Relaxed structures from a DFT study of Nb on Al's site in Ga3AlP4 (P-43m)

They can include metastable forms and reference structures, such as a clean host or a free molecule. Learned potentials proposed many of the starting structures, and made any amorphous part.

A periodic cell (Al5Ga18NbP24, charge +2), relaxed in r2SCAN with forces of up to 0.16 eV/Å left:
48
Lattice="-5.4595 -5.4595 5.4595 -5.4595 5.4595 5.4595 -5.4595 0 -10.9189" pbc="T T T"
P -9.549 -1.359 -6.827
P -6.821 1.369 -6.817
Ga -8.144 -2.69 -5.496
Al -5.459 0 -5.448
Ga -8.163 2.706 -5.409
P -9.528 -4.054 -4.062
P -6.816 -1.367 -4.084
P -9.548 1.351 -4.093
P -12.286 4.08 -4.085
Ga -2.775 -0.039 -2.767
Ga -10.956 -2.683 -2.69
Ga -8.179 -0.007 -2.725
Ga -10.858 2.704 -2.697
Ga -5.469 2.72 -2.726
P -6.82 -4.084 -1.367
P -9.536 -1.366 -1.36
P -4.111 -1.362 -1.364
P -12.275 1.366 -1.365
P -6.83 1.364 -1.369
P -9.549 4.104 -1.351
Ga -8.19 -2.745 0
Al -10.901 0 -0.001
Al -5.48 -0.002 -0.004
Ga -8.189 2.717 -0.001
P -9.561 -4.084 1.365
P -12.27 -1.359 1.36
P -6.843 -1.366 1.359
P -9.549 1.364 1.364
P -4.108 1.365 1.361
P -6.831 4.105 1.35
Ga -5.424 -2.685 2.687
Ga -8.201 -0.007 2.722
Ga -10.913 2.718 2.721
Ga -5.522 2.704 2.692
Ga -13.607 -0.038 2.764
Ga -2.759 0.049 2.758
P -6.851 -4.059 4.063
P -9.565 -1.366 4.082
P -6.83 1.351 4.088
P -4.103 4.086 4.086
Al -10.92 0 5.447
Ga -8.217 2.704 5.406
Nb -5.464 -5.425 5.465
Ga -8.235 -2.69 5.493
Al -5.459 0.01 5.456
P -6.829 -1.355 6.823
P -9.56 1.367 6.819
Ga -8.16 0.049 8.158

A periodic cell (Al5Ga18NbP24, atomic moments summing to 1.4 μB), relaxed in r2SCAN with forces of up to 0.12 eV/Å left:
48
Lattice="-5.4595 -5.4595 5.4595 -5.4595 5.4595 5.4595 -5.4595 0 -10.9189" pbc="T T T"
P -6.815 1.363 -6.832
Ga -8.163 -2.699 -5.465
Al -5.453 0.005 -5.47
Ga -8.175 2.709 -5.456
P -6.805 -1.349 -4.094
P -9.552 1.36 -4.091
P -9.501 -4.032 -4.042
Ga -2.749 -0.004 -2.754
Ga -10.921 -2.697 -2.71
Ga -8.186 -0.002 -2.731
Ga -10.911 2.709 -2.71
Ga -5.463 2.728 -2.733
P -6.819 -4.087 -1.355
P -4.097 -1.367 -1.37
P -12.285 1.359 -1.353
P -6.823 1.366 -1.371
P -9.549 4.091 -1.361
P -9.551 -1.345 -1.348
Ga -8.189 -2.727 -0.002
Al -10.923 0.004 0.014
Al -5.457 0.005 -0.015
Ga -8.19 2.723 -0.002
P -6.828 -1.347 1.346
P -9.56 -4.087 1.351
P -12.283 -1.368 1.368
P -9.555 1.366 1.368
P -4.094 1.359 1.351
P -6.831 4.091 1.359
Ga -5.458 -2.698 2.706
Ga -13.631 -0.005 2.749
Ga -8.193 -0.002 2.728
Ga -2.751 0.006 2.748
Ga -10.917 2.728 2.729
Ga -5.469 2.709 2.708
P -6.88 -4.032 4.038
P -4.049 4.045 4.045
P -4.103 -1.359 4.103
P -9.575 -1.348 4.09
P -6.828 1.36 4.09
Nb -5.464 -5.448 5.462
Ga -8.216 -2.699 5.46
Al -10.929 0.005 5.468
Al -5.461 0.007 5.46
Ga -8.206 2.709 5.453
P -6.82 -1.359 6.816
P -9.565 1.362 6.83
P -6.876 4.04 6.877
Ga -8.171 0.007 8.17

A periodic cell (Al5Ga18NbP24, charge -2), relaxed in r2SCAN:
48
Lattice="-5.4595 -5.4595 5.4595 -5.4595 5.4595 5.4595 -5.4595 0 -10.9189" pbc="T T T"
P -6.826 1.343 -6.844
Ga -8.197 -2.738 -5.459
Al -5.464 -0.007 -5.487
Ga -8.195 2.709 -5.497
P -9.54 -4.089 -4.077
P -6.816 -1.359 -4.109
P -9.565 1.354 -4.107
P -4.115 1.356 -4.126
Ga -2.749 -0.002 -2.76
Ga -10.914 -2.73 -2.739
Ga -5.469 -2.735 -2.731
Ga -8.201 -0.006 -2.75
Ga -10.946 2.705 -2.73
Ga -5.467 2.723 -2.743
P -4.105 -1.377 -1.382
P -9.565 -1.349 -1.353
P -12.288 1.338 -1.356
P -6.83 1.353 -1.379
P -9.555 4.081 -1.37
Ga -8.198 -2.732 -0.01
Al -10.937 -0.01 0.015
Al -5.462 -0.01 -0.025
Nb -0.016 -0.009 -0.005
Ga -8.2 2.72 -0.009
P -6.83 -1.357 1.34
P -4.109 1.341 1.343
P -6.846 4.079 1.35
P -12.291 -1.382 1.369
P -1.403 -1.392 1.39
P -9.566 1.355 1.366
Ga -5.475 -2.736 2.722
Ga -13.649 -0.003 2.732
Ga -8.195 -0.009 2.731
Ga -2.758 -0.021 2.732
Ga -5.449 2.712 2.717
P -6.861 -4.09 4.055
P -9.585 -1.354 4.092
P -4.116 -1.371 4.102
P -12.287 1.355 4.105
P -6.834 1.355 4.09
Ga -8.2 -2.736 5.435
Al -10.939 -0.007 5.469
Al -5.471 -0.012 5.452
Ga -8.205 2.708 5.476
P -6.823 -1.374 6.8
P -9.57 1.341 6.823
Ga -8.178 -0.022 8.168
P -9.538 -1.379 9.519

A periodic cell (Al5Ga18NbP24, charge -2, atomic moments summing to 1.2 μB), relaxed in r2SCAN with forces of up to 0.10 eV/Å left:
48
Lattice="-5.4595 -5.4595 5.4595 -5.4595 5.4595 5.4595 -5.4595 0 -10.9189" pbc="T T T"
P -6.793 1.353 -6.849
Al -5.442 0.011 -5.472
Ga -8.17 2.703 -5.49
Ga -8.189 -2.704 -5.445
P -9.529 -4.077 -4.091
P -6.802 -1.325 -4.097
P -9.553 1.366 -4.096
Ga -10.893 -2.712 -2.747
Ga -5.461 -2.709 -2.732
Ga -13.632 -0.003 -2.744
Ga -8.188 0.015 -2.732
Ga -2.731 0.011 -2.731
Ga -10.936 2.7 -2.705
P -6.826 -4.076 -1.358
P -4.093 -1.372 -1.362
P -9.557 -1.331 -1.351
P -6.815 1.377 -1.37
P -9.552 4.092 -1.37
P -12.301 1.35 -1.337
Ga -8.187 -2.695 -0.005
Al -10.931 0.003 0.016
Al -5.451 0.007 -0.017
Ga -8.19 2.734 -0.002
P -6.82 -1.331 1.344
P -4.084 1.36 1.337
P -9.549 -4.074 1.351
P -12.286 -1.374 1.363
P -1.451 -1.431 1.443
P -9.564 1.375 1.366
P -6.832 4.092 1.365
Ga -10.915 -2.712 2.726
Ga -5.477 -2.711 2.737
Ga -13.645 0.008 2.725
Ga -8.188 0.014 2.725
Ga -2.748 0.01 2.74
Ga -5.442 2.713 2.713
P -6.834 -4.078 4.075
P -9.572 -1.329 4.092
P -4.107 -1.349 4.108
P -6.829 1.366 4.095
Ga -8.182 -2.709 5.432
Al -10.938 0.006 5.47
Al -5.461 0.001 5.458
Ga -8.223 2.689 5.482
Nb -5.483 5.386 5.484
P -6.81 -1.353 6.804
P -9.588 1.341 6.851
P -9.5 -1.392 9.501

A periodic cell (Al5Ga18NbP24, charge -1, atomic moments summing to 0.8 μB), relaxed in r2SCAN with forces of up to 0.11 eV/Å left:
48
Lattice="-5.4595 -5.4595 5.4595 -5.4595 5.4595 5.4595 -5.4595 0 -10.9189" pbc="T T T"
P -6.797 1.356 -6.848
Ga -8.173 -2.697 -5.46
Al -5.444 0.007 -5.481
Ga -8.173 2.7 -5.483
P -9.512 -4.051 -4.065
P -6.798 -1.341 -4.101
P -9.547 1.353 -4.097
Ga -10.904 -2.697 -2.73
Ga -8.185 0 -2.736
Ga -2.734 -0.004 -2.744
Ga -10.925 2.704 -2.722
P -6.822 -4.088 -1.362
P -4.091 -1.376 -1.373
P -6.819 1.368 -1.374
P -9.547 4.086 -1.371
P -9.55 -1.341 -1.347
P -12.288 1.355 -1.349
Ga -8.187 -2.725 -0.006
Al -10.928 0.003 0.012
Al -5.447 0.003 -0.022
Ga -8.188 2.725 -0.006
P -6.821 -1.343 1.336
P -4.084 1.357 1.335
P -9.554 -4.088 1.351
P -12.283 -1.378 1.36
P -9.557 1.369 1.363
P -6.828 4.084 1.358
Ga -10.919 -2.729 2.722
Ga -5.464 -2.698 2.717
Ga -13.639 -0.005 2.73
Ga -8.189 0 2.722
Ga -2.733 0.001 2.727
Ga -10.917 2.732 2.725
Ga -5.447 2.705 2.71
P -6.861 -4.051 4.051
P -9.579 -1.338 4.086
P -4.094 -1.342 4.094
P -6.827 1.353 4.084
P -4.058 4.054 4.053
Ga -8.201 -2.695 5.441
Nb -5.459 -5.455 5.454
Al -10.932 0.006 5.469
Al -5.459 0.006 5.455
Ga -8.2 2.701 5.468
P -6.821 -1.346 6.814
P -9.574 1.355 6.832
P -6.857 4.051 6.855
Ga -8.18 0.002 8.177

A periodic cell (Al5Ga18NbP24, charge -1, atomic moments summing to 1.8 μB), relaxed in r2SCAN with forces of up to 0.12 eV/Å left:
48
Lattice="-5.4595 -5.4595 5.4595 -5.4595 5.4595 5.4595 -5.4595 0 -10.9189" pbc="T T T"
P -6.806 1.358 -6.839
Ga -8.18 -2.713 -5.45
Al -5.443 0.011 -5.47
Ga -8.169 2.718 -5.479
Nb -10.951 5.356 -5.424
P -9.523 -4.067 -4.087
P -6.807 -1.33 -4.1
P -9.553 1.379 -4.098
Ga -10.9 -2.722 -2.74
Ga -5.462 -2.709 -2.734
Ga -8.186 0.017 -2.735
Ga -2.737 0.02 -2.738
Ga -10.926 2.707 -2.7
P -6.821 -4.075 -1.357
P -4.094 -1.363 -1.367
P -9.555 -1.336 -1.361
P -6.817 1.378 -1.374
P -9.546 4.097 -1.371
P -12.293 1.35 -1.345
Ga -8.186 -2.695 -0.005
Al -10.924 0.002 0.013
Al -5.457 0.008 -0.016
Ga -8.19 2.733 -0.002
P -9.55 -4.072 1.348
P -4.091 1.36 1.347
P -12.285 -1.366 1.367
P -6.821 -1.334 1.35
P -9.561 1.374 1.367
P -6.835 4.095 1.366
P -1.491 -1.448 1.481
Ga -10.914 -2.712 2.725
Ga -5.472 -2.719 2.728
Ga -13.638 0.019 2.732
Ga -8.188 0.015 2.726
Ga -5.448 2.723 2.71
Ga -2.771 0.011 2.765
P -6.836 -4.071 4.069
P -4.118 -1.368 4.119
P -9.562 -1.338 4.093
P -6.827 1.378 4.094
Ga -8.188 -2.722 5.439
Al -10.936 0.002 5.465
Al -5.461 0.004 5.459
Ga -8.228 2.699 5.469
P -6.8 -1.37 6.794
P -9.579 1.344 6.84
Ga -8.152 0.002 8.153
P -9.472 -1.392 9.473

A periodic cell (Al5Ga18NbP24, charge +1, atomic moments summing to 0.7 μB), relaxed in r2SCAN with forces of up to 0.13 eV/Å left:
48
Lattice="-5.4595 -5.4595 5.4595 -5.4595 5.4595 5.4595 -5.4595 0 -10.9189" pbc="T T T"
P -6.808 1.364 -6.825
Ga -8.148 -2.685 -5.483
Al -5.445 0.005 -5.457
Ga -8.163 2.698 -5.43
P -9.519 -4.018 -4.063
P -6.806 -1.351 -4.093
P -9.547 1.35 -4.088
Ga -2.751 -0.024 -2.752
Ga -10.938 -2.683 -2.696
Ga -8.181 -0.008 -2.725
Ga -10.885 2.698 -2.701
Ga -5.463 2.725 -2.725
P -6.828 -4.083 -1.369
P -4.103 -1.367 -1.369
P -12.282 1.361 -1.353
P -6.826 1.366 -1.37
P -9.549 4.094 -1.359
P -9.547 -1.351 -1.349
Ga -8.189 -2.732 -0.001
Al -10.915 0.002 0.012
Al -5.466 0.003 -0.013
Ga -8.19 2.718 -0.002
P -6.832 -1.353 1.348
P -9.551 -4.083 1.366
P -12.278 -1.367 1.367
P -9.554 1.366 1.367
P -4.099 1.362 1.352
P -6.832 4.094 1.356
Ga -5.441 -2.685 2.693
Ga -13.629 -0.023 2.748
Ga -8.198 -0.008 2.722
Ga -2.743 0.035 2.743
Ga -10.917 2.725 2.721
Ga -5.494 2.7 2.698
P -6.86 -4.019 4.06
P -4.088 -1.353 4.089
P -9.574 -1.35 4.089
P -6.832 1.35 4.084
P -4.077 4.032 4.073
Ga -8.218 2.696 5.427
Nb -5.465 -5.443 5.464
Ga -8.232 -2.685 5.478
Al -10.936 0.004 5.455
Al -5.461 0.01 5.459
P -6.833 -1.351 6.828
P -9.573 1.361 6.824
P -6.851 4.025 6.849
Ga -8.176 0.036 8.173

A periodic cell (Al11Ga36NbP48, charge +2), relaxed in r2SCAN:
96
Lattice="5.4595 10.9189 5.4595 5.4595 5.4595 -10.9189 -5.4595 10.9189 -5.4595" pbc="T T T"
Ga 0.046 13.618 -13.603
P 1.366 15.024 -12.268
Ga 2.695 8.233 -10.873
Al 0.01 10.933 -10.912
Ga 2.741 13.651 -10.908
Al 0.002 16.383 -10.899
Ga 2.729 19.107 -10.91
P 4.094 9.577 -9.553
P 1.365 12.297 -9.551
P -1.37 15.021 -9.55
P 1.365 17.75 -9.554
P 4.09 20.48 -9.552
P 4.09 15.026 -9.549
Ga -0.004 8.211 -8.182
Ga 2.728 10.94 -8.179
Ga -2.684 10.984 -8.234
Ga 0.01 13.669 -8.191
Ga 5.449 13.65 -8.198
Ga 2.726 16.387 -8.185
Ga 5.449 19.108 -8.19
Ga 2.727 21.838 -8.19
Ga 2.686 5.524 -8.144
Ga 5.414 8.236 -8.149
P 4.099 6.833 -6.806
P 1.37 9.563 -6.83
P 6.835 9.56 -6.823
P -1.346 12.293 -6.821
P 4.099 12.296 -6.821
P 1.37 15.021 -6.82
P 6.809 15.025 -6.826
P 4.093 17.751 -6.822
P 1.365 20.478 -6.829
P 6.824 20.474 -6.834
P 4.09 23.205 -6.821
Ga 2.736 2.751 -5.464
Al 0.019 10.924 -5.458
Al 5.45 10.921 -5.464
Ga 8.149 13.619 -5.505
Ga -2.688 13.696 -5.505
Ga 2.729 13.652 -5.457
Al -0.004 16.381 -5.469
Al 5.441 16.383 -5.458
Ga 2.721 19.11 -5.468
Al 0.009 5.473 -5.45
Ga -2.684 8.158 -5.414
Ga 2.728 8.209 -5.449
P 1.367 6.839 -4.095
P -1.348 9.564 -4.094
P 4.099 9.562 -4.09
P -4.086 12.314 -4.087
P 1.366 12.291 -4.096
P 6.824 12.288 -4.098
P -1.363 15.02 -4.084
P 4.091 15.019 -4.095
P 9.519 14.994 -4.054
P 1.363 17.747 -4.095
P 6.806 17.755 -4.098
P 4.086 20.478 -4.103
Ga 0.048 2.775 -2.765
Ga -0.046 19.078 -2.771
Ga -2.719 5.469 -2.719
Ga 2.739 5.481 -2.733
Ga 0.012 8.193 -2.718
Ga 5.461 8.192 -2.731
Ga -2.69 10.887 -2.691
Ga 2.733 10.927 -2.734
Ga 0.008 13.647 -2.731
Ga 5.45 13.65 -2.738
Ga 2.729 16.379 -2.732
P 1.367 4.117 -1.366
P -1.361 6.834 -1.362
P 4.098 6.836 -1.362
P 1.371 9.567 -1.369
P -1.362 12.297 -1.362
P 4.096 12.291 -1.367
P 1.366 15.021 -1.37
P 6.816 15.017 -1.374
P -1.361 17.738 -1.361
P 4.099 17.745 -1.369
P 1.405 20.453 -1.401
Al 0.004 5.479 0.003
Ga 2.723 8.191 -0.01
Al 0 10.911 0
Al 5.461 10.923 -0.02
Ga 2.728 13.649 -0.011
Al 0.001 16.364 0.001
Nb 0.01 21.804 0.008
P 4.094 9.566 1.35
P 6.821 12.294 1.345
P 1.366 6.837 1.364
P 1.364 12.297 1.363
P 4.086 15.014 1.364
P 1.363 17.738 1.362
Ga 2.722 5.467 2.722
Ga 2.692 10.885 2.692
P 4.098 12.295 4.096

A periodic cell (Al11Ga36NbP48, atomic moments summing to 1.4 μB), relaxed in r2SCAN:
96
Lattice="5.4595 10.9189 5.4595 5.4595 5.4595 -10.9189 -5.4595 10.9189 -5.4595" pbc="T T T"
Ga -0.001 13.631 -13.627
P 1.365 15.017 -12.283
Ga 2.716 8.207 -10.918
Al 0.004 10.919 -10.92
Ga 2.73 13.651 -10.918
Al -0.001 16.378 -10.919
Ga 2.73 19.11 -10.916
P 4.092 9.56 -9.553
P 1.362 12.287 -9.558
P -1.367 15.017 -9.556
P 4.095 15.017 -9.556
P 1.362 17.745 -9.558
P 4.093 20.48 -9.553
Ga 2.708 5.466 -8.168
Ga 0.003 8.19 -8.192
Ga 5.458 8.21 -8.171
Ga -2.71 10.926 -8.211
Ga 2.728 10.923 -8.19
Ga 0 13.649 -8.192
Ga 5.457 13.649 -8.189
Ga 2.73 16.381 -8.192
Ga 5.457 19.108 -8.191
Ga 2.726 21.839 -8.185
P 4.095 6.828 -6.821
P 1.364 9.558 -6.827
P 6.827 9.569 -6.814
P -1.361 12.288 -6.825
P 4.094 12.285 -6.822
P 1.366 15.015 -6.83
P 6.821 15.016 -6.828
P 4.098 17.742 -6.825
P 1.362 20.474 -6.824
P 6.818 20.482 -6.832
P 4.089 23.194 -6.809
Ga 2.727 2.73 -5.457
Al -0.001 5.46 -5.455
Ga -2.708 8.172 -5.46
Ga 2.727 8.19 -5.459
Al 0 10.919 -5.461
Al 5.451 10.918 -5.454
Ga 2.729 13.65 -5.46
Ga 8.17 13.632 -5.461
Ga -2.711 13.669 -5.462
Al 0.005 16.377 -5.468
Al 5.461 16.378 -5.46
Ga 2.734 19.109 -5.464
P 1.361 6.828 -4.098
P -1.363 9.558 -4.094
P 4.089 9.555 -4.094
P -4.055 12.332 -4.056
P 1.362 12.286 -4.099
P 6.809 12.278 -4.091
P -1.354 15.028 -4.092
P 4.095 15.016 -4.097
P 1.369 17.737 -4.111
P 6.821 17.747 -4.099
P 4.106 20.472 -4.106
P 9.503 14.969 -4.043
Ga 0.002 2.747 -2.744
Ga -2.729 5.465 -2.729
Ga 2.729 5.464 -2.732
Ga 0.001 8.191 -2.73
Ga 5.458 8.189 -2.731
Ga -2.712 10.921 -2.712
Ga 2.727 10.921 -2.73
Ga 0.003 13.65 -2.73
Ga 5.454 13.65 -2.725
Ga 2.733 16.38 -2.732
Ga -0.002 19.091 -2.75
P 1.366 4.101 -1.368
P -1.362 6.828 -1.363
P 4.097 6.825 -1.366
P 1.364 9.557 -1.365
P -1.355 12.29 -1.356
P 4.093 12.282 -1.362
P 1.365 15.02 -1.368
P 6.812 15.012 -1.353
P -1.363 17.744 -1.364
P 4.11 17.735 -1.37
P 1.415 20.429 -1.416
Al 0 5.459 0
Ga 2.73 8.189 -0.002
Al 0.001 10.918 0
Al 5.459 10.918 0.001
Ga 2.728 13.649 -0.003
Al 0.001 16.38 0.001
Nb 0.006 21.817 0.007
P 1.362 6.828 1.362
P 4.091 9.556 1.362
P 1.356 12.289 1.355
P 6.82 12.287 1.36
P 4.088 15.022 1.358
P 1.364 17.747 1.363
Ga 2.73 5.465 2.73
Ga 2.714 10.921 2.714
P 4.063 12.319 4.062

A periodic cell (Al11Ga36NbP48, charge -1, atomic moments summing to 0.7 μB), relaxed in r2SCAN:
96
Lattice="5.4595 10.9189 5.4595 5.4595 5.4595 -10.9189 -5.4595 10.9189 -5.4595" pbc="T T T"
P 1.366 15.013 -12.288
Ga 2.727 13.649 -10.923
Al -0.002 16.374 -10.93
Ga 2.729 19.113 -10.922
P 4.091 9.56 -9.554
P 1.36 12.285 -9.561
P -1.365 15.016 -9.558
P 4.097 15.013 -9.557
P 1.36 17.743 -9.562
P 4.094 20.479 -9.555
Ga 5.474 8.2 -8.182
Ga -2.716 10.918 -8.198
Ga 2.729 10.918 -8.195
Ga -0.003 13.644 -8.191
Ga 5.464 13.648 -8.183
Ga 2.732 16.38 -8.194
Ga 8.178 16.377 -8.199
Ga 5.459 19.109 -8.19
Ga 2.726 21.835 -8.183
Ga 5.443 24.557 -8.181
P 4.096 6.826 -6.827
P 1.364 9.555 -6.828
P 6.827 9.575 -6.817
P -1.362 12.287 -6.823
P 4.094 12.28 -6.823
P 1.366 15.014 -6.833
P 6.827 15.007 -6.822
P 4.101 17.737 -6.824
P 1.363 20.471 -6.821
P 6.814 20.486 -6.832
P 4.09 23.19 -6.811
Ga 2.729 8.182 -5.463
Al -0.005 10.914 -5.464
Al 5.452 10.913 -5.453
Ga 2.731 13.648 -5.463
Al 0.012 16.377 -5.464
Al 5.47 16.372 -5.459
Ga 2.739 19.108 -5.459
Ga 8.182 19.119 -5.474
Al 5.459 21.833 -5.462
Ga 2.727 24.56 -5.457
Ga 8.181 13.629 -5.431
Ga -2.718 13.66 -5.439
P 1.36 6.822 -4.1
P -1.365 9.554 -4.097
P 4.086 9.552 -4.096
P -4.074 12.308 -4.072
P 1.361 12.284 -4.101
P 6.799 12.264 -4.086
P -1.35 15.038 -4.092
P 4.097 15.011 -4.098
P 9.524 14.994 -4.06
P 1.375 17.731 -4.113
P 6.826 17.744 -4.101
P 4.108 20.473 -4.101
Ga 2.728 5.458 -2.73
Ga -0.002 8.19 -2.736
Ga 5.458 8.188 -2.73
Ga -2.725 10.924 -2.728
Ga 2.726 10.919 -2.729
Ga 5.457 13.645 -2.722
Ga 0.002 13.655 -2.732
Ga 2.738 16.376 -2.732
Ga 8.18 16.374 -2.72
Ga 0.02 19.092 -2.733
Ga 5.466 19.101 -2.738
P 1.369 4.1 -1.369
P -1.361 6.824 -1.364
P 4.1 6.821 -1.367
P 1.363 9.553 -1.365
P -1.36 12.289 -1.364
P 4.095 12.276 -1.359
P 1.368 15.018 -1.364
P 6.819 15.008 -1.355
P -1.363 17.743 -1.362
P 4.119 17.726 -1.374
P 1.405 20.451 -1.397
Al 0.001 5.454 -0.001
Ga 2.736 8.188 0.003
Al -0.002 10.92 -0.004
Al 5.461 10.913 0.011
Ga 2.732 13.647 0.002
Al 0.003 16.383 0.001
Al 5.463 16.369 -0.003
Ga 2.747 19.093 -0.025
Nb -0.003 21.826 -0.008
P 1.362 6.825 1.36
P 4.097 9.548 1.368
P 1.354 12.284 1.355
P 6.822 12.284 1.365
P 4.091 15.025 1.355
P 1.366 17.748 1.361
Ga 2.737 5.472 2.735
Ga 5.452 13.661 2.722
Ga 2.726 16.383 2.724
P 4.064 12.307 4.057

A periodic cell (Al11Ga36NbP48, charge +1, atomic moments summing to 0.7 μB), relaxed in r2SCAN:
96
Lattice="5.4595 10.9189 5.4595 5.4595 5.4595 -10.9189 -5.4595 10.9189 -5.4595" pbc="T T T"
Ga 2.736 10.923 -13.641
Ga 0.024 13.623 -13.62
P 1.364 15.022 -12.281
Ga 2.699 8.228 -10.896
Al 0.002 10.93 -10.914
Ga 2.735 13.651 -10.916
Al 0.001 16.381 -10.912
Ga 2.728 19.108 -10.917
P 4.09 9.574 -9.552
P 1.362 12.296 -9.557
P -1.369 15.02 -9.556
P 4.092 15.023 -9.556
P 1.363 17.748 -9.558
P 6.824 17.753 -9.551
P 4.09 20.478 -9.555
Ga 2.703 5.496 -8.166
Ga -0.003 8.198 -8.182
Ga 5.434 8.226 -8.163
Ga 2.725 10.935 -8.185
Ga -2.703 10.958 -8.213
Ga 5.45 13.648 -8.197
Ga 0.007 13.662 -8.194
Ga 2.729 16.385 -8.19
Ga 8.171 16.361 -8.204
Ga 5.452 19.111 -8.188
Ga 2.725 21.837 -8.191
P 4.098 6.829 -6.818
P 1.366 9.561 -6.829
P 6.83 9.565 -6.822
P -1.351 12.293 -6.824
P 4.094 12.291 -6.822
P 1.369 15.021 -6.825
P 6.813 15.017 -6.828
P 4.096 17.748 -6.822
P 9.539 17.79 -6.823
P 1.365 20.476 -6.825
P 6.814 20.484 -6.83
P 4.089 23.199 -6.82
Ga 2.734 2.737 -5.463
Al 0.011 5.46 -5.456
Ga 2.726 8.198 -5.457
Al 0.009 10.921 -5.459
Al 5.446 10.915 -5.462
Ga 8.153 13.615 -5.483
Ga -2.693 13.691 -5.483
Ga 2.729 13.652 -5.459
Al 0.006 16.384 -5.467
Al 5.451 16.379 -5.459
Ga 2.728 19.111 -5.463
Ga -2.691 8.156 -5.437
P 1.365 6.832 -4.099
P -1.354 9.558 -4.094
P 4.092 9.556 -4.094
P -4.067 12.346 -4.086
P 1.364 12.289 -4.098
P 6.81 12.273 -4.097
P -1.352 15.031 -4.091
P 4.094 15.016 -4.096
P 9.507 14.965 -4.068
P 1.369 17.743 -4.099
P 6.811 17.752 -4.099
P 4.091 20.478 -4.096
Ga 0.028 2.763 -2.752
Ga -0.024 19.084 -2.756
Ga 2.736 5.475 -2.734
Ga 0.009 8.19 -2.723
Ga 5.461 8.192 -2.732
Ga -2.707 10.903 -2.712
Ga 2.73 10.923 -2.733
Ga 5.453 13.646 -2.734
Ga 0.006 13.652 -2.733
Ga 2.733 16.378 -2.731
P 1.37 4.114 -1.369
P -1.361 6.83 -1.363
P 4.1 6.833 -1.364
P 1.368 9.564 -1.366
P -1.362 12.293 -1.367
P 4.095 12.286 -1.364
P 1.368 15.019 -1.368
P 6.822 15.011 -1.371
P -1.365 17.736 -1.365
P 4.109 17.732 -1.367
P 1.415 20.426 -1.392
Al 0.002 5.47 0.001
Ga 2.727 8.191 -0.006
Al 0.002 10.917 0.001
Al 5.46 10.919 -0.009
Ga 2.73 13.648 -0.005
Al 0.001 16.37 0
Nb 0.009 21.814 0.008
P 1.364 6.833 1.362
P 4.094 9.562 1.359
P 6.82 12.289 1.354
P 4.09 15.017 1.361
P 1.366 17.736 1.364
Ga 2.726 5.464 2.722

A periodic cell (Al5Ga18NbP24, charge +2), relaxed in HSE06:
48
Lattice="-5.4595 -5.4595 5.4595 -5.4595 5.4595 5.4595 -5.4595 0 -10.9189" pbc="T T T"
P -9.549 -1.359 -6.827
P -6.821 1.369 -6.817
Ga -8.144 -2.69 -5.496
Al -5.459 0 -5.448
Ga -8.163 2.706 -5.409
P -9.528 -4.054 -4.062
P -6.816 -1.367 -4.084
P -9.548 1.351 -4.093
P -12.286 4.08 -4.085
Ga -2.775 -0.039 -2.767
Ga -10.956 -2.683 -2.69
Ga -8.179 -0.007 -2.725
Ga -10.858 2.704 -2.697
Ga -5.469 2.72 -2.726
P -6.82 -4.084 -1.367
P -9.536 -1.366 -1.36
P -4.111 -1.362 -1.364
P -12.275 1.366 -1.365
P -6.83 1.364 -1.369
P -9.549 4.104 -1.351
Ga -8.19 -2.745 0
Al -10.901 0 -0.001
Al -5.48 -0.002 -0.004
Ga -8.189 2.717 -0.001
P -9.561 -4.084 1.365
P -12.27 -1.359 1.36
P -6.843 -1.366 1.359
P -9.549 1.364 1.364
P -4.108 1.365 1.361
P -6.831 4.105 1.35
Ga -5.424 -2.685 2.687
Ga -8.201 -0.007 2.722
Ga -10.913 2.718 2.721
Ga -5.522 2.704 2.692
Ga -13.607 -0.038 2.764
Ga -2.759 0.049 2.758
P -6.851 -4.059 4.063
P -9.565 -1.366 4.082
P -6.83 1.351 4.088
P -4.103 4.086 4.086
Al -10.92 0 5.447
Ga -8.217 2.704 5.406
Nb -5.464 -5.425 5.465
Ga -8.235 -2.69 5.493
Al -5.459 0.01 5.456
P -6.829 -1.355 6.823
P -9.56 1.367 6.819
Ga -8.16 0.049 8.158

A periodic cell (Al5Ga18NbP24, charge +1, net moment 1 μB), relaxed in HSE06 with forces of up to 0.13 eV/Å left:
48
Lattice="-5.4595 -5.4595 5.4595 -5.4595 5.4595 5.4595 -5.4595 0 -10.9189" pbc="T T T"
P -6.803 1.355 -6.826
Ga -8.151 -2.687 -5.481
Al -5.443 0.005 -5.451
Ga -8.165 2.696 -5.439
P -9.529 -4.031 -4.074
P -6.81 -1.348 -4.093
P -9.55 1.351 -4.093
Ga -10.936 -2.688 -2.699
Ga -8.182 -0.001 -2.724
Ga -2.75 -0.025 -2.746
Ga -10.888 2.697 -2.704
Ga -5.464 2.731 -2.725
P -6.831 -4.082 -1.373
P -4.1 -1.368 -1.36
P -9.549 -1.349 -1.352
P -12.284 1.357 -1.352
P -6.824 1.37 -1.366
P -9.555 4.098 -1.362
Ga -8.19 -2.729 -0.002
Al -10.913 0.003 0.012
Al -5.467 0.003 -0.014
Ga -8.189 2.729 -0.002
P -6.83 -1.35 1.349
P -4.097 1.359 1.349
P -9.55 -4.082 1.37
P -12.28 -1.368 1.357
P -9.553 1.371 1.362
P -6.825 4.098 1.36
Ga -5.443 -2.689 2.695
Ga -13.63 -0.025 2.743
Ga -8.197 -0.001 2.721
Ga -2.738 0.029 2.738
Ga -10.916 2.73 2.721
Ga -5.491 2.7 2.701
P -6.849 -4.032 4.072
P -4.088 -1.353 4.087
P -9.57 -1.347 4.09
P -6.829 1.351 4.09
P -4.093 4.041 4.089
Al -10.938 0.005 5.449
Ga -8.216 2.693 5.435
Nb -5.466 -5.441 5.466
Ga -8.228 -2.687 5.476
Al -5.46 0.005 5.458
P -6.832 -1.35 6.829
P -9.577 1.353 6.826
P -6.836 4.034 6.836
Ga -8.183 0.027 8.179
